Simulation summary

compound  method  remark  result
Re substitutional at the W site of freestanding single-layer 2H-WSe₂  r2SCAN+rVV10  not checked against measurements  formation energy of the neutral defect relative to bulk hcp Re and bulk bcc W 1.55 eV
a vacancy of B beside a vacancy of N in free-standing monolayer h-BN  HSE06 hybrid DFT  not checked against measurements  formation energy when neutral (from α-B and N2 gas) 11.81 eV; E_f (q = 0, B-rich) 9.14 eV; E_f (q = 0, N-rich) 9.14 eV
O on S's site in free-standing monolayer MoS2 (2H) under 2% biaxial tension  r2SCAN+rVV10  not checked against measurements  neutral formation energy with elemental references O₂ gas and α-sulfur -1.07 eV
Ti_ad on free-standing ML β-As  rev-vdW-DF2  depends on the cell's size; not checked against measurements  neutral-defect formation energy with μ_Ti from hcp Ti 1.03 eV
substitutional Ti on the Mo site next to Se vacancy in freestanding 2H-MoSe₂ monolayer  HSE06 hybrid DFT  not checked against measurements  formation energy when neutral (from hcp Ti, bcc Mo and solid Se) 2.17 eV
Na adsorbed on free-standing single-layer 2H-MoTe₂  HSE06 hybrid DFT  not checked against measurements  neutral defect formation energy referenced to bcc Na 0.01 eV
Ni adatom on freestanding monolayer 1T-ZrS₂  r2SCAN+rVV10  not checked against measurements  uncharged-defect formation energy (μ_Ni from bulk fcc Ni) 0.34 eV
Mn substitutional at the W site of freestanding single-layer 2H-WS₂  rev-vdW-DF2  its spin or shape changed in this method; a lower bound, as the guest's own compounds aren't counted; not checked against measurements  E_form (neutral, W-rich, α-Mn reservoir) 1.81 eV; E_form (neutral, S-rich, α-Mn reservoir) -0.68 eV
free-standing Janus WSSe ML (2H) containing O at one Se site  HSE06 hybrid DFT  not checked against measurements  neutral defect formation energy referenced to O₂ gas and solid Se -1.65 eV
free-standing InSe monolayer with Cu at the In site  r2SCAN+rVV10  a lower bound, as the guest's own compounds aren't counted; not checked against measurements  neutral defect formation energy (In-rich, Cu from fcc Cu) 1.89 eV; neutral defect formation energy (Se-rich, Cu from fcc Cu) 0.69 eV
S-for-Sn substitution in suspended single-layer SnS with puckered (phosphorene-like) structure  rev-vdW-DF2  the same atoms are lower as another defect; not checked against measurements  formation energy when neutral (from α-S and α-Sn) 1.96 eV; E_f (q = 0, Sn-rich) 2.80 eV; E_f (q = 0, S-rich) 1.13 eV
isolated O adatom on an unsupported BiOCl monolayer  HSE06 hybrid DFT  the same atoms are lower as another defect; not checked against measurements  E_f(q = 0), O₂ gas reference 2.47 eV